DFT results

NiSn8 (P-62m) was studied in vdW-DF2, where its computed band gap equals 0.0 eV.
Within DFT-HSE06, cubic Y2PdAg (Fm-3m) is found to have a computed band gap of 0.0 eV.
Within DFT-PBEsol, orthorhombic Zn3SSeTe (Imm2) is found to have a computed band gap of 1.0 eV.
trigonal Sr3Mg2Ag2Bi4 (P-3m1) (-1.2% isotropic strain within the (0001) plane) was studied in DFT-r2SCAN, where its computed band gap equals 0.0 eV.
hexagonal Nb2SiC (P6_3/mmc) ((0001)-plane biaxial strain: +2%, cell clamped out of plane) was studied in DFT-r2SCAN, where its computed band gap equals 0.0 eV.
ZrV2Te4 (Cm) was studied in DFT-PBEsol, where its computed band gap equals 0.0 eV.
Within HSE06+D3, O1-NiO2 (P-3m1) (+3% uniaxial strain along [0001]) is found to have a computed band gap of 2.8 eV.
Within BLYP, Sr4ZnCdSi4O2S12 (P-4) (+3% uniaxial strain along [100]) is found to have a computed band gap of 3.1 eV.
As measured, CdSe (P63mc) has a band gap of 1.7 eV (bulk). Within DFT-HSE06, wurtzite cadmium selenide (P6_3mc) is found to have a computed band gap of 1.5 eV.
trigonal ScHfTaO6 (P-31c) (-2.25% isotropic strain within the (0001) plane) was studied in DFT-HSE06, where its computed band gap equals 5.3 eV.
Within DFT-HSE06, Cu3IrZn8 (Pm-3m) is found to have a computed band gap of 0.0 eV.
monoclinic C2I4 (P2_1/c) (at p = 2 GPa) was studied in r²SCAN+D4, where its computed band gap equals 2.6 eV.
Within revTPSS, hexagonal YAlCO (P6_3mc) is found to have a computed band gap of 1.4 eV.
triclinic ZnIn3AsTe4 (P1) (ordered P1 structure with 39% unlike-atom pairs) was studied in evGW0@r²SCAN, where its computed band gap equals 1.4 eV.
Within HSE06+D3(BJ), orthorhombic AgSbO2 (Pma2) is found to have a computed band gap of 2.4 eV.
triclinic ordered ZnAs0.75P1.25 (P1) was studied in DFT-HSE06, where its computed band gap equals 2.0 eV.
monoclinic Sb4SeSTe4 (Pm) was studied in sX-LDA, where its computed band gap equals 0.3 eV.
In the lab, SiO2 (amorphous, fused silica) shows a band gap of 8.9 eV. Within DFT-PBEsol, low cristobalite (silicon dioxide) is found to have a computed band gap of 5.6 eV.
Within HSE06+D3(BJ), GeBiTe3 (R-3) is found to have a computed band gap of 0.6 eV.
Within DFT-PBEsol, tetragonal bismuth oxyselenide (I4/mmm) (applied [001]–[100] shear of +0.75%) is found to have a computed band gap of 0.4 eV.
Within MN15-L, tetragonal Sr2Zn4Ga3Sn (P-4m2) is found to have a computed band gap of 0.0 eV.
trigonal TiWMoSe6 (P3m1) was studied in GFN1-xTB (tight binding) (remark: doubtful: it relaxed to a cell whose proportions differ from the given one's by over 8%), where its computed band gap equals 0.0 eV.
MgZrRuRh (P4/nmm) was studied in DFT-HSE06, where its computed band gap equals 0.0 eV.
In the lab, GeSe3 (amorphous) shows an optical gap of 2.04 eV (film, evaporated, as-deposited, Tauc plot). Within MS2, monoclinic GeSe3 (P2_1/m) is found to have a computed band gap of 0.0 eV.